Computed values

Task: estimate the HSE06-D3(BJ)//r²SCAN+rVV10 result for the etch step PF3(g) → F (on 1 Al) + PF2 (on 1 Al and 1 N) (PF3 breaking its P-F bond) on bare AlN(10-10) (0.93 nm² cell).
Answer: calculated initial thin-slab band gap including surface states 3.89 eV, highest occupied level of the slab relative to the vacuum level before reaction -6.34 eV, vacuum-referenced lowest unoccupied eigenvalue of the slab prior to the step -2.45 eV and calculated band gap of the thin slab with adsorbed products, including surface states 3.59 eV

Q: What does r²SCAN + Landauer transport give for H at the Σ = 9 (221)[1-10] symmetric tilt grain boundary in bcc Mo (interstitial impurity, 3.36 impurity atoms per nm²) (remark: this method missed its lab check on pure metals' clean boundaries; may not be converged)?
A: The solute-induced increase in specific grain boundary resistance is 0.036 fΩ m², the area-specific resistance is 0.930 fΩ m², the average reflection probability R is 52.7 % and the G/A (Landauer) is 0.5667 ×10¹⁵ S/m².

Task: estimate the rev-vdW-DF2 result for an ordered monolayer of the alkyne C12H5F17 (Si-H* + R-C≡CH → Si-CH=CHR*, R = 1H,1H,2H,2H-perfluorodecyl) on H–Si(111) (one H on each surface Si) (3.13 × 10¹⁴ molecules/cm², 2 per cell) (remark: this kind of calculation missed its lab check; such tilts were far too large).
Answer: avg. tail tilt vs. surface normal 41 degrees

Q: What does r2SCAN give for interstitial fluorine at the commensurate interface between Al3Sc(111) and the titanium-terminated TiN(111) surface (area per solute 0.87 nm², supercell with 1:4 surface cells, rotation angle 0°, in-plane strains in TiN of -3.4% and -3.4%) (remark: this method missed its lab check; an idealized interface, with no sites tried inside the TiN; the conductor would break within itself first)?
A: The Rice-Wang change in work of separation per solute atom, solute on the Al3Sc fracture surface (negative if embrittling) is -1.83 eV and the solute-induced change in the work of separation per unit area, with the solute left on the Al3Sc fracture surface is -0.34 J m-2.

Q: What does r²SCAN+rVV10 give for MeNH2 adsorbed on amorphous HfO2 with 6.7 OH per nm² (non-dissociative adsorption, θ = 0.84 nm⁻²) (remark: one small patch, and a learned potential made the glass)?
A: The surface deformation energy is 0.22 eV, the deformation energy of the adsorbate is 0.01 eV, the interaction energy between the distorted adsorbate and distorted surface is -1.49 eV and the E_c^nl contribution to E_ads is -0.30 eV.

Task: estimate the DD-PBE0 on HSE06 geometries result for substitutional Cr on the Si site (CrSi) in β-silicon nitride (charge -2, spin 2, about Cs symmetry, nucleus: Si with 4 N at 1.66 to 1.75 Å, 3.01 Å from the atom with the most spin, mean of 2 alike).
Answer: net spin within the atom's Voronoi cell 0.011 electrons

Q: What does transition-state theory on r²SCAN+rVV10 give for the reaction MoOF4 → MoOF3* + F* on bare Cu(111) (0.88 nm² cell, gas at 10 Pa) (remark: this method missed its lab check on sticking probabilities; the saddle may be that of another motion)?
A: The Arrhenius activation energy of the reaction from the adsorbed state at 250 °C is 0.70 eV, the log10(ν / s⁻¹) of the reaction out of the adsorbed state at 250 °C is 12.7, the log10 of the first-order rate constant for reaction of the adsorbed species, in s⁻¹, at 250 °C is 6.0, the log10(k_−1/s⁻¹) for the reverse step at 250 °C is 10.5 and the log10(forward TOF / s⁻¹) at 250 °C, without the back reaction is 4.2.

Q: What does ωB97X-D3(BJ) give for the transition state of the gas-phase silylation Rh(acac)(cod) + Si2H6 → Rh(SiH3)(cod) + SiH3OC(CH3)(CHC(CH3)(O)) (singlet path, step 1 of 2; acac: acetylacetonate, cod: 1,5-cyclooctadiene)?
A: The separation of the silicon and oxygen atoms between which the reaction forms a bond is 2.84 Å and the MBO(Si–O) for the bond formed during the reaction is 0.02.

Q: What does PBEsol on HSE06 geometries give for a H–C defect pair (H_i–C_i) in 4H-silicon carbide (P63mc) (4H polytype, charge 0, spin 1/2, about Cs symmetry, nucleus: Si with 4 C at 1.77 to 1.89 Å, 1.77 Å from the atom with the most spin) (remark: the isotropic part lacks core polarization)?
A: The isotropic hyperfine constant a(²⁹Si) is 22.0 MHz and the ²⁹Si anisotropic hyperfine parameter b (with A∥ = a + 2b) is 0.50 MHz.

Task: estimate the PBE0-D3(BJ)/SMD//B3LYP-D4 with 12 explicit outer waters result for the dissociation step [VOCl2(H2O)3]⁺ = [VOCl2(OH)(H2O)2] + H⁺ (aqueous) (remark: the same calculation in ωB97M-V/SMD missed its lab check; the method's mean absolute error on like measurements is 2.2 log units; a species may have a lower form).
Answer: −log K_a at 25 °C -5.6

Q: What does ωB97M-V//ωB97X-D3(BJ) give for the ionizing collision of an electron with a free LaCl3(NH3) molecule producing LaCl2(NH3) + Cl⁺ + 2e (remark: not checked against measurements)?
A: The minimum energy thermochemically required for the reaction at 0 K is 18.65 eV.

Q: What does transition-state theory on ωB97M-V//PBE0-D3(BJ) give for the gas-phase reaction MoO(NMe2)4 → Mo(O)H(NMe2)3 + MeN=CH2 (remark: not checked against measurements)?
A: The base-10 logarithm of the high-pressure limiting rate constant (in s⁻¹) at 200 °C is -6.7, the base-10 logarithm of the high-pressure limiting rate constant (in s⁻¹) at 300 °C is -3.4 and the base-10 logarithm of the high-pressure limiting rate constant (in s⁻¹) at 400 °C is -1.0.